Simulation summary

## amorphous InGaZnO4 (cooled at 3 K/ps), Zn atom (neighbours O at 1.96, 2.01, 2.07, 2.15 and 2.16 Å; nearest metal Ga at 2.71 Å; 2.9 Å from the defect) at interstitial H (charge +1; as a hydroxyl; nearest metals In at 2.6 Å, Zn at 2.6 Å, In at 2.6 Å, Ga at 2.7 Å and Zn at 2.9 Å)
HSE06 ΔSCF on r²SCAN geometries results
remark: not checked against measurements; a learned potential made the glass; includes a lasting rearrangement of the glass; without the cell's charged background, about 0.2 eV higher per unit of positive charge
zinc 2p core-level binding energy minus its mean value in the film without defects: -0.19 eV